Computed values

Calculations on initially unpassivated GaN(10-10) with hydrogen adsorbed to an areal density of 2.0 atoms/nm² (simulation cell with a 0.99 nm² cross-section parallel to the surface) with r²SCAN+rVV10 yield a mean Bader charge before modification of surface Ga bonded to 1 H of the added atoms of 1.55 e, an avg. Bader partial charge, surface Ga carrying 1 added H, after modification of 1.51 e, a starting mean length of the surviving Ga–N back bonds at surface Ga to which 1 added H will be bonded of 1.867 Å and a mean bond distance from surface Ga carrying 1 added H to its back-bonded N neighbors, intact bonds, after modification of 1.972 Å.